Calculated properties

At the LAK on r2SCAN geometries level, an O atom (bonded to 4 In; to 3 In without the defect; 3.45 Å from the defect) at interstitial H (charge -1; as a hydroxyl; nearest metals In at 2.6 Å, In at 2.7 Å, In at 2.7 Å, In at 3.2 Å and In at 3.2 Å) in amorphous In2O3 (remark: such values missed their lab check; a learned potential made the glass; it may ionize in a larger cell; metals trap two of the electrons, and in HSE06 such forms are almost never as stable as charge +1; includes a lasting rearrangement of the glass) shows a ¹⁷O quadrupolar coupling constant C_Q of 4.70 MHz.
According to HSE06 on r2SCAN geometries, an O atom (bonded to 1 Ga and 3 Zn; 3.05 Å from the defect) at an O vacancy holding one H (charge -1; as H on metal; the missing O was bonded to 2 In and 2 Zn; nearest metals Zn at 1.9 Å, In at 2.0 Å, In at 2.5 Å, Zn at 2.8 Å and In at 3.5 Å) in amorphous InGaZnO4 (cooled at 270 K/ps) (remark: such values missed their lab check; a learned potential made the glass; metals trap two of the electrons, and in HSE06 such forms are almost never as stable as charge +1; includes a lasting rearrangement of the glass) has a ¹⁷O quadrupolar coupling constant C_Q of 2.29 MHz.
At the r2SCAN meta-GGA level, an O atom (bonded to 3 In and 1 Ga; to 2 In and 1 Ga without the defect; 3.56 Å from the defect) at an O vacancy (charge +2; the missing O was bonded to 2 In, 1 Ga and 1 Zn; nearest metals Zn at 2.0 Å, In at 2.2 Å, Ga at 2.3 Å, In at 2.6 Å and Zn at 3.1 Å) in In-Ga-Zn oxide (amorphous, 4:2:3 metal atomic ratio) (remark: such values missed their lab check; a learned potential made the glass) shows a ¹⁷O quadrupolar coupling constant C_Q of 2.21 MHz and an asymmetry parameter η of the electric field gradient tensor of 0.58.